DFT results

formula	symmetry	method	E_form [eV per atom]
rock-salt SnP	Fm-3m	r²SCAN	0.00
C1 Mg2 N4 V3	#166	r²SCAN	-1.05
B2 Si1 Tc1 W4	#140	r²SCAN	-0.27
Cd1 Cs1 Cu1 S2	#20	r2SCAN+rVV10	-0.86